Formula  Space group  Case  Theory  Remark  Result
ZrSi₂  Cmcm, orthorhombic  Zr interstitial  DFT (PBEsol)  the same calculation in r2SCAN missed its lab check on diffusion in compounds; a lower path may exist  migration barrier (along c) 0.50 eV; activation energy of diffusion, formation plus migration (along c, stoichiometric crystal at 300 °C) 6.76 eV; saddle-point energy relative to the unreconstructed defect (along c) 0.50 eV
diffusion of the Si self-interstitial along the Σ3 (111)[1-10] symmetric tilt grain boundary in fluorite NiSi2  -  -  DFT (r2SCAN)  not checked against measurements  migration barrier (along [1-10]) 1.05 eV; migration barrier (along [11-2]) 1.05 eV
TaSi2  P6222  Co migration by the interstitial mechanism  PBEsol on r²SCAN geometries  not checked against measurements  migration barrier (along [100]) 2.69 eV; migration barrier (in all three dimensions) 2.81 eV; solution energy at the highest saddle (against bulk Co) 3.74 eV
AlPt  P2₁3, cubic  Pt interstitial  RPBE  the same calculation in r2SCAN missed its lab check on diffusion in compounds  migration barrier 0.88 eV; activation energy of diffusion, formation plus migration (stoichiometric crystal at 300 °C) 4.57 eV